compound	method	remark	energy at the penetration transition state, referenced to the free atom [eV]	energy at the through-sheet saddle point with respect to an adatom on the defect-free sheet [eV]
one Mo atom on free-standing monolayer 1T-SnS2 with two S vacancies, one in each face and as close as they can be	rev-vdW-DF2 on r2SCAN+rVV10 geometries	the same calculation in r2SCAN+rVV10 missed its lab check	-4.33	0.41
individual Pt atom on free-standing graphene with a pore-6 defect (six atoms of one ring removed), its 6 edge atoms each decorated with a single F	HSE06+rVV10 on r2SCAN+rVV10 geometries	the same calculation in r2SCAN+rVV10 missed its lab check	0.28	1.88
one Ir adatom on free-standing graphene with an isolated C vacancy at a biaxial tensile strain of 2%	RPBE on r2SCAN+rVV10 geometries	the same calculation in r2SCAN+rVV10 missed its lab check; the saddle is unconfirmed	-6.08	-5.31
one Ni atom on free-standing monolayer h-BN with an isolated B vacancy, rim-substituted by 3 O atoms	HSE06+rVV10 on r2SCAN+rVV10 geometries	the same calculation in r2SCAN+rVV10 missed its lab check; an electronic state is unsure	1.32	1.55